- Co2InSnO6 (space group R3, #146), T = 600 K: r²SCAN+U frequency at 50% cumulative lattice thermal conductivity 64 cm⁻¹, frequency at 90% cumulative lattice thermal conductivity 136 cm⁻¹
- FrNiAlF6 (space group Imma, #74), T = 300 K: r²SCAN+U frequency at 50% cumulative lattice thermal conductivity 97 cm⁻¹, frequency at 90% cumulative lattice thermal conductivity 423 cm⁻¹
- SrSb (space group P-62m), at 300 K: r²SCAN+rVV10 frequency at 50% cumulative lattice thermal conductivity 42 cm⁻¹, frequency at 90% cumulative lattice thermal conductivity 103 cm⁻¹
- CaMnSe2 (space group R-3m), at 300 K: r2SCAN meta-GGA frequency at 50% cumulative lattice thermal conductivity 79 cm⁻¹, frequency at 90% cumulative lattice thermal conductivity 144 cm⁻¹